First-principles data

Crystal; Symmetry; System; Functional; Result
MoSb₁₄O₂₄; P1; -; r2SCANh; low-frequency dielectric constant 9
Mg₂RuH₆; Fm-3m; -; an independent-particle absorption spectrum (r2SCAN, shifted to HSE06's gap); "calculated offset of the absorption edge above Eg 0.88 eV; 589 nm birefringence 0.000; refractive index at 589 nm 2.23"
NaCu₃O₂; Ibam; -; r2SCAN meta-GGA; maximum directional lattice thermal conductivity at 300 K from the Boltzmann transport equation with r2SCAN 5.40 W m-1 K-1
As₈S₃; R-3m; -; r2SCAN+D4; B0 31 GPa
MnGeO₃ ilmenite; -; -; r2SCAN+U, with HSE06's ε∞; low-frequency dielectric constant 13
beta-ZnC₂O₄; -; -; r2SCAN meta-GGA; net magnetic moment μ 0.0 μ_B/atom
RbMn₆O₁₂; P-1; -; an independent-particle absorption spectrum (r2SCAN, shifted to HSE06's gap); "long-wavelength birefringence in the independent-particle approximation 0.357; spread of the absorption onset energy E_onset between polarisations 0.01 eV; static refractive index in the independent-particle approximation 2.65; ε∞ (IPA) 7.02; theoretical maximum solar cell efficiency for a film 100 nm thick 23.7 %; calculated offset of the absorption edge above Eg 0.15 eV"
BaZn₂O₃; Cmc2₁; -; HSE06 hybrid DFT; "calculated Eg^dir 3.53 eV; calculated Eg^SOC 3.53 eV"
Nb₃Al; P6₃/mmc; -; r2SCAN meta-GGA; net magnetic moment μ 0.0 μ_B/atom
Cr₂UO₆; P-31m; -; r2SCAN meta-GGA; "maximum local magnetic moment 2.29 μ_B; magnetization 0.00 T; energy gain of the FM state over the most stable alternative spin configuration -50 meV per magnetic atom"
Ba₃Si₄P₆; P2₁/m; -; r2SCAN+rVV10; formation energy from the elements -0.8 eV/atom
CaSn₄Te₅; R-3m; temperature: 300; r2SCAN+rVV10; lattice thermal conductivity along the c axis at 300 K (BTE, r2SCAN) 0.98 W m-1 K-1
Ni₃Te₄; C2/m; -; r2SCAN meta-GGA; net magnetic moment μ 0.0 μ_B/atom
Ag2MgGeS4; P-42m; -; r2SCAN meta-GGA; "ρ 4.09 g/cc; energy relative to competing phases 35 meV/atom; energy of cohesion 3.51 eV/atom"
La5AsS4; I4/mmm; -; isotropic Eliashberg theory in r2SCAN; isotropic Eliashberg Tc (r2SCAN) 0.0 K
GeVO₂(0001); R-3m; -; r2SCAN meta-GGA; surface energy 0.4 J/m²